Calculated properties

Crystal	Symmetry	System	Theory	Remark	ΔE_sub [eV]
palladium silicide (Pd2Si)	P31m	Pd-site Sb (SbPd) (4-fold site), on 1 of 18 sublattice sites	r2SCAN-L	doubtful: it includes the strain energy of another functional's geometry	3.56
Cd2Zn4S3Se3	P3m1	S-site Sb (SbS) (site 1 of 3), on 1 of 12 sublattice sites	r2SCAN	-	2.63
zinc-blende ZnS	-	Zn-site Ge (GeZn), on 1 of 16 sublattice sites	r2SCAN	-	2.75
ScZrSnC	P-6m2	C-site P (PC), on 1 of 8 sublattice sites	WC	doubtful: it includes the strain energy of another functional's geometry	-0.49
Sr2CoMoO6	I4/m	Sr-site La (LaSr), on 1 of 6 sublattice sites	AM05	not the ground state; doubtful: it includes the strain energy of another functional's geometry	-1.35
TaNb3Al12	P2/m	Al-site Ge (GeAl) (site 1 of 6), on 1 of 24 sublattice sites	MACE-MPA-0 (machine-learned potential)	-	0.39
dihafnium sulfide (Hf2S)	P63/mmc	Hf-site Sb (SbHf), on 1 of 16 sublattice sites	r2SCAN	-	1.67
TaRu6Al5	C2/m	Ru-site Au (AuRu) (next to 7 Al, 6 Ru and 1 Ta), on 1 of 18 sublattice sites	LDA	doubtful: it includes the strain energy of another functional's geometry	-0.15